DFT results

TaNb2Si2 [P4/mbm]
functional: PET-MAD-S 1.6 (machine-learned potential)
enthalpy of formation: -0.7 eV atom⁻¹

BaSrF2 [R-3m]
functional: r2SCAN
enthalpy of formation: -3.1 eV atom⁻¹

Co2SiGe2 [P-3m1]
functional: SevenNet-l3i5 (machine-learned potential)
enthalpy of formation: -0.3 eV atom⁻¹

Sc4CSe3 [Cmmm]
functional: TM
enthalpy of formation: -1.5 eV atom⁻¹

BaLaCu2Sb2 [P-3m1]
functional: LDA
remark: doubtful: it includes the strain energy of another functional's geometry
enthalpy of formation: -0.7 eV atom⁻¹

Mo6RhCu [Pm-3]
functional: BLYP
remark: doubtful: it includes the strain energy of another functional's geometry
enthalpy of formation: 0.1 eV atom⁻¹

chalcopyrite AgGaSe2 [I-42d]
functional: optB88-vdW
remark: doubtful: it includes the strain energy of another functional's geometry
enthalpy of formation: -0.4 eV atom⁻¹
measured: formation enthalpy = -239.4 kJ/mol (298 K, EMF)

ZnSiAsSb [Cc]
functional: BEEF-vdW
remark: doubtful: it includes the strain energy of another functional's geometry
enthalpy of formation: 0.0 eV atom⁻¹